We ran r2SCAN+rVV10 on pyrochlore F6Hg2Ni2O and found that its bulk modulus K is 125 GPa.
When the (110) facet of AlCu7 (space group Fm-3m, No. 225) is calculated with r2SCAN, the work function is 4.46 eV.
When NaSnSbTe3 (space group C2/m) is calculated with r2SCAN+rVV10, the formation energy per atom is -0.44 eV per atom.
We ran r2SCANh on Mg11O36PbZn24 (space group Fmm2, No. 42) and found that its theoretical band-gap energy is 2.11 eV.
We ran r2SCAN on Ti2Co3Sn2 (space group R3m) (remark: the magnetic order is undecided) and found that its maximum local moment m_max is 1.38 μ_B, its μ0M is 0.00 T and its magnitude of the spin polarization at the Fermi level is 0.00 %.
When Ta5W4 (space group I4/mmm) is calculated with r2SCAN+rVV10, the density is 17.97 g/cm^3, the decomposition energy (negative if stable) is 7 meV/atom, the cohesive energy of the solid is 8.46 eV per atom and the electronic density of states at the Fermi level N(EF) is 0.77 per eV per atom.
We ran r2SCAN+rVV10 on beta1-InMg3 and found that its formation energy per atom is -0.11 eV per atom.
Experiment gives Ag2BaS4Si (tetragonal, I-42m) a band gap of 2.2 eV. When Ag2BaS4Si (space group I222, No. 23) is calculated with QSGW, the theoretical band-gap energy is 2.76 eV.
Experimentally, TlF (Pbcm) has a formation enthalpy of -77.1 kcal/mol. When TlF (space group Pbcm) is calculated with r2SCAN+rVV10, the formation energy per atom is -1.89 eV per atom.
We ran HSE06 on Bi4Cs2Se7 (space group P21/m, No. 11) and found that its theoretical band-gap energy is 1.29 eV.
When the (010) facet of Fe3N8Sr8 (space group C2/m, No. 12) is calculated with r2SCAN, the surface energy per unit area is 0.73 J/m^2.
We ran r2SCAN on the (112) facet of Al3Ga3Nb2 (space group P-4m2, No. 115) and found that its r2SCAN-calculated fluorine adsorption energy ΔE_F is -1.751 eV.